Computed values

monoclinic hafnium(IV) oxide, C at the O position adjacent to Ta at the Hf position, charge 0, spin 1/2, on the O site with 4 Hf at a mean 2.20 Å, about C1 symmetry, nucleus: Ta with 6 O at 1.96 to 2.26 Å and 1 C at 2.03 Å, part of the defect, 2.03 Å from the atom with the most spin; hybrid DFT (HSE06) (remark: transition-metal guests' couplings missed their lab check; this charge is never the stable one; the isotropic part lacks core polarization; in a test radical the isotropic part was over 25% off the all-electron value); axial component b of the ¹⁸¹Ta hyperfine tensor (A∥ = A_iso + 2b) 3.83 MHz
zinc-blende gallium monoarsenide, Ta at the Ga position, charge +1, spin 1/2, about D2d symmetry, nucleus: Ta with 4 As at 2.50 Å, part of the defect and with the most spin; PBEsol on HSE06 geometries (remark: transition-metal guests' couplings missed their lab check; the orbital term is left out, and may be large; the isotropic part lacks core polarization); axial component b of the ¹⁸¹Ta hyperfine tensor (A∥ = A_iso + 2b) -47.4 MHz
rutile tin(IV) oxide, Ta at the Sn position adjacent to Zn at the Sn position, charge +1, spin 1, about C1 symmetry, nucleus: Ta with 6 O at 1.86 to 2.09 Å, part of the defect, 4.9 Å from the atom with the most spin; r²SCAN on HSE06 geometries (remark: transition-metal guests' couplings missed their lab check; the isotropic part lacks core polarization; in a test radical the isotropic part was over 25% off the all-electron value); axial component b of the ¹⁸¹Ta hyperfine tensor (A∥ = A_iso + 2b) -0.09 MHz